Crystal	Case	Theory	H adsorption energy (BEEF-vdW) [eV]	S adsorption energy (BEEF-vdW) [eV]	BEEF-vdW adsorption energy difference (H minus S) [eV]
hexagonal Pd2Ge(11-21)	slab: large	BEEF-vdW, on RPBE's structures	-0.22	-0.94	0.72